| Crystal | Symmetry | Case | Functional | Remark | Result |
|---|---|---|---|---|---|
| Sc3Te4 | C2/m | (110) surface, 11.6 Å film | HSE12 | - | work function 3.92 eV |
| ZnWS4 | C2/c | - | DFT-LDA | doubtful: it includes the strain energy of another functional's geometry | formation energy -0.53 eV per atom |
| ScAgSe2 | P212121 | (100) surface, 6.0 Å film | DFT (PBEsol) | - | surface energy 0.62 J/m² |
| Ti$_2$Pd$_5$ | C2/c | (001) surface, 7.1 Å thick film | r2SCAN meta-GGA | - | work function 4.10 eV |
| TaSn$_3$S$_6$Se$_2$ | Pm | 2D sheet, 1L nanosheet | DFT-LDA | - | density of states within about 0.2 eV of the Fermi level 0.146 states/eV per atom |
| HfZr$_2$N | Cmc2$_1$ | (100) surface, 8.0 Å thick film | HSEsol | - | calculated band gap 0.00 eV |
| Mn$_2$Rh$_3$Sb | P-3m1 | - | SevenNet-0 (machine-learned potential) | - | formation energy -0.32 eV per atom |
| NaLaTi$_2$O$_6$ | R3 | neutral missing Ti atom (site 2 of 2), 40-atom supercell, elemental reference states | DFT (PBEsol) | - | formation energy 15.14 eV |